{"formula": "insertion reaction PtCl2(CO)2 + SiHCl → Pt(SiHCl2)Cl(CO)2 in the gas phase", "xc": "ωB97X-D3(BJ)", "Hirshfeld charge at the Pt center of the product [e]": 0.20, "Hirshfeld charge at the Si center of the product [e]": 0.20}